The (010) surface of Hg3STe2 (Imm2) (13.4 Å film) was studied in HSEsol, where its calculated smallest direct gap equals 0.722 eV.
a HfAg2BaSe4(001) slab (I222) (4.2 Å slab) was studied in DFT-r2SCAN, where its calculated bandgap equals 2.7 eV.